{"compound": "CsP2S7V", "space_group": "C2, No. 5", "method": "r2SCAN", "effective mass of electrons [m_0]": 9.80}
{"compound": "Co2Rh2Zr7", "space_group": "Imm2, No. 44", "method": "r2SCAN", "4d-projected local density of states at the Fermi level per eV per zirconium atom": 0.87, "3d-projected local density of states at the Fermi level per eV per cobalt atom": 0.50, "4d-projected local density of states at the Fermi level per eV per rhodium atom": 0.32}
{"compound": "BCoFe", "space_group": "Pnma, No. 62", "method": "r2SCAN", "C11 [GPa]": 385, "C12 [GPa]": 196, "C13 [GPa]": 142, "C22 [GPa]": 328, "C23 [GPa]": 193, "C33 [GPa]": 432}
{"compound": "Br7ClTi3", "space_group": "Cm, No. 8", "method": "r2SCAN+U+rVV10", "formation enthalpy [eV per atom]": -1.49}
{"compound": "CaYGa", "space_group": "P63/mmc", "method": "r2SCAN", "D(E_F) [per eV per atom]": 0.12}
{"compound": "Nb2SSe3", "space_group": "P-6m2, No. 187", "method": "r2SCAN+rVV10", "remark": "metallic, and in good metals electrons carry most of the heat", "K/G": 1.83, "longitudinal sound velocity [km/s]": 3.75, "shear-wave speed c_s [km/s]": 2.11, "average elastic wave velocity v_m [km/s]": 2.34, "θ_D [K]": 249, "κ_min [W/mK]": 0.57}
{"compound": "GeHg2Se4", "space_group": "I-4, No. 82", "method": "r2SCAN with spin–orbit coupling", "depth of the split-off band below the valence-band maximum [eV]": 0.30, "hole-band spin splitting [meV]": 0.00, "coefficient α of the SOC-induced valence-band spin splitting [eV Å]": 0.07, "conduction-band spin splitting [meV]": 0.00, "spin-splitting strength α in the conduction band [eV Å]": 0.06}
{"compound": "Ir3PtRh12", "space_group": "P4/mmm, No. 123", "method": "r2SCAN", "free-carrier plasma energy without interband screening [eV]": 7.69, "minimum principal-axis bare plasma energy ħω_p,min [eV]": 7.11, "position of the lowest plasmon resonance [eV]": 9.06, "−ε_1/ε_2 at 633 nm": 1.0, "solar absorptance of an opaque sample [%]": 17, "visible light transmission (VLT) through a 10 nm film [%]": 10}
{"compound": "Au4BiPd4", "space_group": "I4/mmm, No. 139", "method": "r2SCAN", "average Bader charge of Pd [e]": -0.06, "average Bader charge of Au [e]": -0.14, "average Bader charge of Bi [e]": 0.79}
{"compound": "Ru2Y2Zn3", "space_group": "C2/m, No. 12", "method": "r2SCAN", "4d-projected local density of states at the Fermi level per eV per yttrium atom": 0.85, "4d-projected local density of states at the Fermi level per eV per ruthenium atom": 0.83, "3d-projected local density of states at the Fermi level per eV per zinc atom": 0.016}
{"compound": "Ag2BaMg10", "space_group": "Fmmm, No. 69", "method": "r2SCAN", "mean atoms-in-molecules (AIM) basin volume for Ba [Å3]": 30.4, "mean atoms-in-molecules (AIM) basin volume for Mg [Å3]": 17.3, "mean atoms-in-molecules (AIM) basin volume for Ag [Å3]": 42.5}
{"compound": "Sc3Au", "space_group": "Pnma", "method": "r2SCAN", "electron population outside the atomic regions per formula unit": 0.53}